hybrid DFT (HSE06) gives PdNi₂Al (P4/mmm, no. 123) (at a pressure of 7.5 GPa) a cell volume per atom of 12.2 Å³/atom.